Calculated properties

## SrCaMgTeO6 [Pc], (10-1) surface
r²SCAN results
surface energy σ: 1.44 J m⁻²

## rock-salt barium polonide
r²SCAN results
net spin moment: 0.00 μB/atom

## monoclinic yttrium oxyhydroxide
HSE06 results
theoretical energy gap: 5.82 eV

## Al11O15N [P1]
r2SCAN+rVV10 results
shear modulus of elasticity: 128 GPa
Young's modulus: 323 GPa

## lithium lead iodide [R-3]
G0W0 with spin-orbit coupling results
theoretical energy gap: 3.41 eV

## YCoO3 [Pnma]
r2SCAN+rVV10 results
cell volume per atom: 10.1 Å^3/atom

## Ca2YSbO6 [R-3]
r²SCAN results
mass per unit volume: 4.80 g/cm3
decomposition energy ΔE_d (compound minus competing phases): 26 meV/atom
E_coh per atom: 5.71 eV/atom

## K8SrPb3Cl16 [C2/m]
r2SCAN+rVV10 results
net spin moment: 0.00 μB/atom

## CsCl-type LaZn
r2SCAN+rVV10 results
B_0: 51 GPa

## ZnHfO3 [R-3], (0001) face
RPBE results
ΔE_H (RPBE): 1.14 eV

## YFe3Al2 [Cmmm], (221) surface
r²SCAN results
surface energy σ: 1.81 J m⁻²

## LaRuGa3 [Pm-3m]
r2SCAN+rVV10 results
maximum local magnetic moment: 0.07 μB
magnetization: 0.01 T
absolute spin polarisation at the Fermi level: 21 %